DFT results

Ga8Se7S (space group Cm) by PBE+D3(BJ) => harmonic average of the effective mass of holes over crystal directions 0.237 m0
ordered SnSe₁.₂₅S₀.₇₅ (space group Cm), +2% biaxial strain parallel to (010), zero out-of-plane strain by GGA-PBEsol (remark: doubtful: the gap is so narrow that the bands may be inverted) => harmonic average of the effective mass of holes over crystal directions 0.593 m0
Ga2TeSe (space group P-6m2), P-6m2 order with 5% unlike pairs by SCAN => harmonic average of the effective mass of holes over crystal directions 0.181 m0
InAlO₃ (space group R3), +2.25% equibiaxial strain in (0001) by GGA-PBE (remark: doubtful) => harmonic average of the effective mass of holes over crystal directions 2.903 m0
ordered PbS₀.₄Se₀.₆ (space group R3̄m) by GGA-PBE (remark: doubtful) => harmonic average of the effective mass of holes over crystal directions 0.136 m0
ordered Ga₀.₇₅Al₀.₂₅P (space group Amm2), -1% equibiaxial strain in (001) by GGA-PBE => harmonic average of the effective mass of holes over crystal directions 0.233 m0, strain energy per atom 1.800 meV per atom, average of the two in-plane principal stresses (tension taken as positive) -1.383 GPa
moschelite (mercurous iodide), +1.5% [100] uniaxial strain, lateral dimensions fixed by DFT-LDA (remark: doubtful) => harmonic average of the effective mass of holes over crystal directions 0.376 m0
Pb₂In₂O₅ (space group Ima2) by PBEsol+D3(BJ) => harmonic average of the effective mass of holes over crystal directions 0.996 m0
GaAl3As3Sb (space group Cm), +4.5% shear strain between [001] and [010] by DFT-LDA => harmonic average of the effective mass of holes over crystal directions 0.174 m0, strain energy per atom 6.285 meV per atom, shearing stress 1.878 GPa
KLiNb2O6 (space group C2) by r²SCAN (remark: doubtful) => harmonic average of the effective mass of holes over crystal directions 1.776 m0
LiNbCl6 (space group R-3), -2.4% uniaxial strain along [0001], other dimensions held by vdW-DF => harmonic average of the effective mass of holes over crystal directions 1.280 m0, strain energy per atom 1.853 meV per atom, uniaxial stress (tension positive) -1.024 GPa
hexagonal InGaO₃ (space group P6₃/mmc), -1.5% uniaxial deformation along [0001] by GGA-PBE => harmonic average of the effective mass of holes over crystal directions 1.549 m0, strain energy per atom 1.538 meV per atom, uniaxial stress (tension positive) -2.695 GPa